DFT results

- O at the Σ9 (221)[1-10] symmetric tilt grain boundary in fcc Cu, at interstitial sites, 1.3 atoms nm⁻² of solute: LAK + Landauer transport (remark: the same calculation in r2SCAN missed its lab check on pure metals' clean boundaries) solute contribution to the specific grain boundary resistance 0.12 fΩ m², areal resistance 0.374 fΩ m², mean electron reflectivity 29.8 %, area-normalized Landauer conductance 0.7974 ×10¹⁵ S/m²
- Ti-decorated Σ3(110) twist GB in bcc-Mo, substitutional (Mo replaced), solute loading 1.19 atoms per nm²: r²SCAN + Landauer transport (remark: this method missed its lab check on pure metals' clean boundaries; the solute hardly binds there; the solute's site lies off the boundary plane; may not be converged) solute contribution to the specific grain boundary resistance 0.054 fΩ m², areal resistance 0.814 fΩ m², mean electron reflectivity 48.5 %, area-normalized Landauer conductance 0.5958 ×10¹⁵ S/m²